[HSE06 hybrid DFT] (110) Sr2PdAg surface (Fm-3m, No. 225), 5.3 Å slab (remark: doubtful): workfunction = 2.32 eV
[HSE06 hybrid DFT] (100) TaPt2Ni surface (Pmmn, No. 59), 4.4 Å slab: workfunction = 5.13 eV
[HSE06 hybrid DFT] (110) SrMg2Au surface (Cmcm, No. 63), 16.4 Å slab: workfunction = 3.41 eV
[optB86b-vdW] Pt4In, (100)-oriented film, approximately 9 Å thick, {310} in cubic notation, with palladium replacing the outermost platinum: workfunction = 4.91 eV